First-principles data

Calculations on the (100) surface plane of magnesium oxide (MgO) (space group P4_2/mnm) (13.9 Å film) with AM05 yield an ionization potential of 5.19 eV. In experiments on MgO (rock-salt, Fm-3m), the ionisation energy is 6.7 eV ((100) face).
With DFT (PBE), we obtain for the Bi2O2Se (101) surface (space group I4/mmm) (3.7 Å film) an ionization potential of 4.96 eV. In the lab, Bi2O2Se (I4/mmm) shows an ionisation energy of 5.1 eV (n-type, valence band level).
Calculations on the In2TeS (100) surface (space group Pmn2_1) (6.4 Å film) with HSEsol yield an ionization potential of 5.82 eV.
With DFT (PBE), we obtain for the Zn2HgSeTe2 (100) surface (space group Imm2) (4.3 Å film) an ionization potential of 5.22 eV.
With DFT (PBEsol), we obtain for the (11-20) surface plane of magnesium cadmium zinc sulfide (MgCd2ZnS4) (space group P3m1) (4.0 Å film) an ionization potential of 6.35 eV.
With MS2, we obtain for the (001) surface of CsI3 (space group Pnma) (15.7 Å film) an ionization potential of 6.34 eV.
With HSE06@PBE, we obtain for a 2D sheet of In2SeS (space group R3m) (3 layers) (remark: doubtful) an ionization potential of 6.36 eV.
Calculations on a (10-10) film of GaN (about 8 Å thick, with B for the outermost Ga) with DFT-LDA yield an ionization potential of 6.37 eV.
With r²SCAN+D3(BJ)-ATM, we obtain for the (11-20) surface of KSrCO3F (space group P-6m2) (10.5 Å film) an ionization potential of 5.73 eV.
Calculations on the scheelite ZrGeO4 (001) surface (5.3 Å film) with DFT (PBE) yield an ionization potential of 7.38 eV.
With HSE06@PBE, we obtain for a 2D sheet of Bi2Te2Se (space group R3m) (1 layer) (remark: doubtful) an ionization potential of 6.11 eV.
Calculations on a 2D sheet of BiSbSeSTe with WC yield an ionization potential of 5.85 eV.
With DFT-LDA, we obtain for a 2D sheet of β-ZrNCl (2 layers) an ionization potential of 6.82 eV.
Calculations on a (0001) film of SiO2 (about 9 Å thick, with S for the outermost O) with PBE0@PBE yield an ionization potential of 8.37 eV.
With DFT (PBE), we obtain for the (010) surface of BaAg2TiSe4 (space group I222) (11.2 Å film) an ionization potential of 5.51 eV.
With WC, we obtain for the ZnCdSeTe (11-20) surface (space group R3m) (4.4 Å film) an ionization potential of 5.56 eV.